DFT results

## monolayer In₂SeTe₂ in the α-In₂Se₃ structure with atomic sequence Se–In–Te–In–Te from bottom to top, uniform P reversal, clamped lattice, polar form defined by the fourfold metal at the bottom
DFT-LDA results
remark: not checked against measurements; rough, as the gap is nearly or fully closed; the gap closes away from the polar form, so it's sensitive to the k-mesh
switching barrier (from the polar form): 45.24 meV per 5-atom cell
switching barrier (back from the reversed form): 26.37 meV per 5-atom cell